Computed values

Task: estimate the PBEsol ΔSCF on r2SCAN+rVV10 geometries result for a surface Ga atom (bonded to 3 N, and to N of the adsorbate; level with the adsorbate-free surface's top heavy atom; one of 2 alike) beside the adsorbed product of the step N2H4 → NHNH2* + H* (N2H4 dissociates at a bond to H) on clean GaN(10-10) (1.01 nm⁻² coverage) (remark: its lab check passed, but had no case like this; the product may have lower forms).
Answer: Ga 2p3/2 BE shift from the substrate signal 0.22 eV